First-principles data

formula  symmetry  system  method  result
Sr4NiIn intermetallic  P-1, No. 2  -  DFT (r2SCAN)  ΔE_f -0.16 eV atom⁻¹
BaSrHgSn intermetallic  Amm2, No. 38  (1 1 1) slab  DFT (r2SCAN)  surface energy σ 0.40 J/m2